{"formula": "isolated slab with 12 metal-atom layers built from bulk P42/nmc ZrO2 in the (001) orientation", "case": "clean slab, indexed to a 3.6 × 3.6 × 5.2 Å bulk cell", "xc": "r²SCAN+rVV10", "remark": "not checked against measurements; the k-mesh can miss a band edge", "ionisation energy (mean of both faces) [eV]": 7.60, "electron affinity (mean of both faces) [eV]": 3.69, "calculated band gap (counting any surface states) [eV]": 3.91}
{"formula": "vacuum-separated HfO2 (101) slab containing 12 cation planes and constructed from the non-centrosymmetric orthorhombic structure (space group Pca2_1)", "case": "polar along c, 1×2 lateral cell, O²⁻ excess on the positive face and equal deficit on the negative face, each 1 per 73 Å²", "xc": "r²SCAN+rVV10", "remark": "not checked against measurements; the k-mesh can miss a band edge", "ionisation energy (polarization's positive face) [eV]": 6.84, "ionisation energy (polarization's negative face) [eV]": 6.01, "electron affinity (polarization's positive face) [eV]": 2.87, "electron affinity (polarization's negative face) [eV]": 2.04, "calculated band gap (counting any surface states) [eV]": 3.97}
{"formula": "anatase TiO2 (110) (bulk I41/amd, free-standing slab, 6 cation layers)", "case": "clean slab", "xc": "HSE06 on r²SCAN+rVV10 geometries", "remark": "this method missed its lab check; the k-mesh can miss a band edge", "ionisation energy (from the bulk band edge, mean of both faces) [eV]": 7.88}
{"formula": "vacuum-separated Hf0.5Zr0.5O2 (011) slab containing 8 cation planes and constructed from the non-centrosymmetric orthorhombic structure (space group Pca2_1)", "case": "polar axis c, Hf and Zr in alternate planes, at +3% biaxial strain, with 1 × (OH⁻ added on the positive face and H⁺ added on the negative face) per 40 Å² cell", "xc": "r²SCAN+rVV10", "remark": "not checked against measurements; sensitive to the arrangement of H; the k-mesh can miss a band edge", "ionisation energy (polarization's positive face) [eV]": 7.11, "ionisation energy (polarization's negative face) [eV]": 5.34, "electron affinity (polarization's positive face) [eV]": 3.50, "electron affinity (polarization's negative face) [eV]": 1.74, "calculated band gap (counting any surface states) [eV]": 3.61}
{"formula": "freestanding GaN thin film with (0001) orientation and 2 cation layers derived from the wurtzite structure (P63mc)", "case": "2×2 cell, with 1 × (N³⁻ added on the positive face and N³⁻ taken off on the negative face) per 35 Å² cell, faces named by its polarization as cut", "xc": "r²SCAN+rVV10", "remark": "not checked against measurements; the film left that phase as it relaxed, and what it became depends on the search; the phase may yet survive in DFT; the k-mesh can miss a band edge", "ionisation energy (polarization's positive face) [eV]": 5.27, "ionisation energy (polarization's negative face) [eV]": 5.70, "electron affinity (polarization's positive face) [eV]": 3.36, "electron affinity (polarization's negative face) [eV]": 3.79, "calculated band gap (counting any surface states) [eV]": 1.91}
{"formula": "a free-standing (0001) film of 6 cation layers cut from wurtzite (P63mc) ZnO", "case": "2×2 cell, with 2 × (Cl⁻ added on the positive face and H⁺ added on the negative face) per 36 Å² cell", "xc": "one-shot HSE06 on r²SCAN+rVV10 orbitals and geometries", "remark": "not checked against measurements; sensitive to the arrangement of H; the k-mesh can miss a band edge", "ionisation energy (polarization's positive face) [eV]": 7.93, "ionisation energy (polarization's negative face) [eV]": 5.50, "electron affinity (polarization's positive face) [eV]": 5.54, "electron affinity (polarization's negative face) [eV]": 3.11, "calculated band gap (counting any surface states) [eV]": 2.39}
{"formula": "a free-standing (111) film of 5 cation layers cut from cubic (fluorite, Fm-3m) CeO2", "case": "bare", "xc": "r²SCAN+rVV10", "remark": "the same calculation in HSE06 missed its lab check; the k-mesh can miss a band edge", "ionisation energy (from the bulk band edge, mean of both faces) [eV]": 6.67}
{"formula": "a free-standing (010) film of 3 cation layers cut from θ (C2/m) Al2O3", "case": "indexed on a 11.8 × 2.9 × 5.6 Å cell, bare", "xc": "HSE06 on r²SCAN+rVV10 geometries", "remark": "not checked against measurements; the film left that phase as it relaxed, and what it became depends on the search; the k-mesh can miss a band edge", "ionisation energy (mean of both faces) [eV]": 8.67, "electron affinity (mean of both faces) [eV]": 3.07, "calculated band gap (counting any surface states) [eV]": 5.60}
{"formula": "free-standing rs-MgO(100) (bulk space group Fm-3m, thickness of 8 cation layers)", "case": "2×2 supercell, 2 HCl adsorbed on each surface per 35 Å² cell", "xc": "r²SCAN+rVV10", "remark": "the same calculation in HSE06 missed its lab check; sensitive to the arrangement of H; the k-mesh can miss a band edge", "ionisation energy (from the bulk band edge, face with the higher vacuum level) [eV]": 9.74, "ionisation energy (from the bulk band edge, face with the lower vacuum level) [eV]": 8.10}